Simulation summary

YCuSe2 (P2/m, #10), Zr(Y) defect, site 1f at 0 0.5 0.5 by DD-RSH-CAM => transition level ε(+1/0) measured from the VBM 1.51 eV, transition level ε(+1/0) measured down from the CBM 0.37 eV
X1-Y2SiO5, F(O) defect, site 4e at 0.11 0.12 0.94 by r2SCAN with HSE06 band edges (remark: further charges may be stable) => transition level ε(+1/0) measured from the VBM 5.56 eV, transition level ε(+1/0) measured down from the CBM 0.96 eV